Simulation summary

Ba4Ge (Pm-3m) was studied in r²SCAN, where its V/N equals 58.8 Å^3/atom.
Co<sub>6</sub>MgCe<sub>4</sub>Ge<sub>6</sub> (No. 229) was studied in r²SCAN, where its density equals 7.70 g cm⁻³, its ΔE vs. competing phases equals 70 meV atom⁻¹, its cohesion energy equals 4.54 eV/atom and its N(E<sub>F</sub>) equals 1.05 per eV per atom.
Within r²SCAN+rVV10, Ag<sub>3</sub>K<sub>2</sub>CsAs<sub>2</sub> (No. 166) is found to have a density of 5.05 g cm⁻³, a ΔE vs. competing phases of -22 meV atom⁻¹ and a cohesion energy of 2.73 eV/atom.
GaCsSbBr<sub>7</sub> (No. 36) was studied in r²SCAN+rVV10, where its formation energy from the elements equals -1.09 eV/atom.
Within r²SCAN+rVV10, averaged at 300 K, KTl4Se2I (I4/mcm) is found to have a direction-averaged hole mass of 0.26 m₀.
Mo<sub>3</sub>NaTe<sub>3</sub> (No. 176) was studied in r²SCAN+rVV10, where its V/N equals 24.4 Å^3/atom.
PbK<sub>2</sub>I<sub>2</sub>F<sub>2</sub> (No. 139) was studied in optB86b-vdW, where its density equals 4.51 g cm⁻³ and its ΔE vs. competing phases equals 47 meV atom⁻¹.
Within r²SCAN+rVV10, ordered Na<sub>0.5</sub>Li<sub>0.5</sub>Cl (No. 141) is found to have a formation energy from the elements of -2.12 eV/atom.
Within r²SCAN+rVV10 with independent particles and HSE06's gap, where absorption reaches 1 per μm, NiK<sub>2</sub>P<sub>2</sub> (No. 63) (gap: HSE06, wavelength: 589, thickness: 500) (remark: by direct transitions alone, 0.28 eV above the indirect gap) is found to have a photon energy at which the absorption coefficient reaches 1 μm⁻¹ of 2.09 eV.
In the lab, ZrO2 (phase not stated) shows a band gap of 5.8 eV. Within HSE, ZrO<sub>2</sub> (zirconium dioxide) (No. 113) is found to have a calculated E<sub>gap</sub> of 4.89 eV.
BiTh (No. 221) was studied in anisotropic Eliashberg theory in PBEsol, where its anisotropic Eliashberg T<sub>c</sub> equals 4.0 K.
Within GGA-PBEsol, YMg2Cd (F-43m) is found to have a total magnetic moment per atom of 0.00 μB per atom.
AuAgRb (No. 129) was studied in vdW-DF3-opt2, where its formation energy from the elements equals -0.06 eV/atom.
Within r²SCAN+rVV10, Ta<sub>3</sub>TiB<sub>4</sub> (No. 25) is found to have a calculated E<sub>gap</sub> of 0.00 eV.
Sc2WAlC2 (P63/mmc) was studied in r²SCAN, where its formation energy from the elements equals -0.51 eV/atom.
Al<sub>9</sub>Ir<sub>2</sub>Ba (No. 191) was studied in phonons alone in PBEsol, at 300 K, where its electron MFP at 300 K equals 17.1 nm.